Simulation summary

Crystal  Space group  Case  Theory  Remark  Result
Li4Ba3Sn8 intermetallic  C2/m, #12  relaxed using the r2SCAN functional, b the shortest axis and a the longest  LAK + Boltzmann transport with a constant mean free path  not checked against measurements  three-axis average of the transverse orbital MR at a field-mean free path product of 100 T nm 2.5 %; three-axis average of the transverse orbital MR at a field-mean free path product of 1000 T nm 90 %; longitudinal orbital magnetoresistance Δρ/ρ at Bℓ = 100 T nm, averaged over three axes 1.1 %; longitudinal orbital magnetoresistance Δρ/ρ at Bℓ = 1000 T nm, averaged over three axes 21 %
cesium–lead neutral-atom pair in isolation  -  unrestricted formalism, lowest electronic state obtained  scalar-relativistic r2SCAN  -  Nα − Nβ at R = 2.8 Å 3; Nα − Nβ at R = 3 Å 3